{"formula": "gaseous PdO2", "case": "name: palladium dioxide", "xc": "r²SCAN-D4//ωB97X-D3(BJ)", "remark": "a ground state's spin is unsure", "electronic energy of the quintet relative to the triplet [eV]": 0.29}
{"formula": "gaseous TaI2⁻", "case": "triplet, anion of: tantalum diiodide", "xc": "PBE0-D3(BJ)//ωB97X-D3(BJ)", "remark": "a ground state's spin is unsure", "electronic energy of the quintet relative to the triplet [eV]": -0.08}
{"formula": "gaseous RhOCl", "case": "name: chlorooxorhodium", "xc": "PBE0-D3(BJ)//ωB97X-D3(BJ)", "electronic energy of the quintet relative to the triplet [eV]": 0.39}
{"formula": "gaseous PdOBr⁺", "case": "triplet, cation of: bromooxopalladium", "xc": "r²SCAN-D4//ωB97X-D3(BJ)", "remark": "a ground state's spin is unsure", "electronic energy of the quintet relative to the triplet [eV]": 0.24}
{"formula": "gaseous RhF(OH)⁺", "case": "triplet, cation of: fluoro(hydroxo)rhodium", "xc": "r²SCAN-D4//ωB97X-D3(BJ)", "electronic energy of the quintet relative to the triplet [eV]": 0.04}
{"formula": "gaseous Fe(CO)(NO)⁺", "case": "triplet, cation of: carbonyl(nitrosyl)iron", "xc": "r²SCAN-D4//ωB97X-D3(BJ)", "remark": "a ground state's spin is unsure", "electronic energy of the quintet relative to the triplet [eV]": 0.51}
{"formula": "gaseous Mo(iPrCp)H", "case": "name: hydrido(isopropylcyclopentadienyl)molybdenum", "xc": "ωB97M-V//ωB97X-D3(BJ)", "remark": "a ground state's spin is unsure", "electronic energy of the quintet relative to the triplet [eV]": 0.10}
{"formula": "gaseous RuCl2(NH2)⁻", "case": "triplet, anion of: amidodichlororuthenium", "xc": "r²SCAN-D4//ωB97X-D3(BJ)", "electronic energy of the quintet relative to the triplet [eV]": 0.14}
{"formula": "gaseous WF2Cl⁻", "case": "triplet, anion of: chlorodifluorotungsten", "xc": "PBE0-D3(BJ)//ωB97X-D3(BJ)", "electronic energy of the quintet relative to the triplet [eV]": 0.02}
{"formula": "gaseous WCl2(OH)⁻", "case": "triplet, anion of: dichloro(hydroxo)tungsten", "xc": "PBE0-D3(BJ)//ωB97X-D3(BJ)", "remark": "a ground state's spin is unsure", "electronic energy of the quintet relative to the triplet [eV]": -0.08}
{"formula": "gaseous RhOBr", "case": "name: bromooxorhodium", "xc": "r²SCAN-D4//ωB97X-D3(BJ)", "electronic energy of the quintet relative to the triplet [eV]": 0.38}